DFT results

α-cristobalite SiO2(101) with 4.9 Q3 silanols (single Si-OH) per nm², reaction O-Mn(iPr-amd)* + NH3 → O-Mn(NH2)* + HiPr-amd (co-reactant's ligand exchange; following O-H* + Mn(iPr-amd)2 → O-Mn(iPr-amd)* + HiPr-amd; the grafted Mn is bonded to one O and one OH of the surface; iPr-amd = N,N'-diisopropylacetamidinato), in-plane supercell area 1.63 nm² by transition-state theory on ωB97M-V//r²SCAN+rVV10 (remark: r2SCAN+rVV10 missed its lab check on barriers; a barrierless path may exist) → log10 of the rate constant of crossing the barrier in s⁻¹ (from the adsorbed state, 400 °C) 5.6
bare Al(111) substrate, ordered monolayer of the alkyne C8H6 (R-C≡CH → RCC* + ½ H2, R = phenyl), molecular coverage 3.63 nm⁻², 1 per periodic cell by optB88-vdW on rev-vdW-DF2 geometries (remark: this kind of calculation missed its lab check; such changes were mostly too negative; noisy by about 0.05 eV; a thicker slab binds a little more weakly) → change in work function on coating -0.95 eV
aqueous cleavage of the Ti-N bond of Ti(OOH)(OH)2-NHTi(OH)3 (a cluster model of titanium nitride in peroxide) by HCl, pathway with the new ligand coordinating to the metal first, 3 additional explicit waters, preformed etchant complex at 1 mol/L by LC-ωPBE-D3(BJ)/SMD//B3LYP-D4 (remark: this method missed its lab check; no saddle was found, so a constrained structure stands in for it; includes the metal's uptake of water; the metal may hold too few waters; forms with a further bridge, which can be much lower, were left out) → Gibbs energy of the second transition state relative to the separated reactants (Ti-N breaks, 25 °C) 3.2 kJ/mol
mono-F diamond(100)-(2×1), one F per dimer atom, etch step (*C)2CF2 + H(g) → (*C)CHF2 + *C• (H• breaking the C-C back bond; once the site has reacted with 1 F2), 1.01 nm² slab cell by ωB97M-V//r²SCAN+rVV10 (remark: not checked against measurements) → adsorption energy before reaction (negative if bound) 0.01 eV, reaction energy (from the separated reactants to the product) -2.05 eV, reaction energy (from the separated reactants to the product, at the best site found) -2.73 eV
La2Si2O7 in the amorphous state, reaction Si-O + HF → Si-F + H-O of one molecule with one Si-O bond, for cleavage of one typical 1.61 Å bond between the Si under attack (bound to 4 O) and the departing O (bound to 1 Si and 3 La, at 94°, 96° and 145° to that bond) by r²SCAN+rVV10 (remark: a learned potential made the glass; the attacked bond doesn't fully break) → computed gap of the cell at Γ (at the transition state) 4.99 eV, computed gap of the cell at Γ (in the product) 4.91 eV
V_O+N near the interface of the HfO2/SiO2/Si(001) stack, 0.1 Å deep in a-SiO2 from interface 1 (top (001) surface of Si) by HSE06 (remark: one site in one model) → net spin moment (charge state 0) 1 μB, length of the N atom's shortest bond, to Si (charge state 0) 1.723 Å, intrinsic atomic orbital (IAO) charge of the N atom (charge state 0) -1.05 e, largest Hirshfeld spin of one atom, on Si (charge state 0) 0.44 μB
[Mo(C2H3O2)(H2O)5]²⁺(aq), octahedral, quartet, ligand bound by 1 carboxyl O; ligand, in any protonation state: acetate by B3LYP-D4/C-PCM with no outer waters → highest harmonic wavenumber 3791 cm-1
Ge(110) surface with each topmost Ge atom bonded to one H atom, etch step Br2(g) → Br (on a further Ge) + Br (on the site's own Ge), with the surface's Ge-Ge and Ge-Ge parted, and Ge-H formed (the first reaction of Br2 near the Ge-Ge chain bond of (*Ge)(*GeH)2GeH), A_cell = 1.36 nm² by r²SCAN+rVV10 (remark: this method missed its lab check on barriers; another bond may react more easily) → activation barrier (from the adsorbed state) 0.80 eV, transition-state energy (relative to the separated reactants) 0.43 eV, reverse barrier 1.14 eV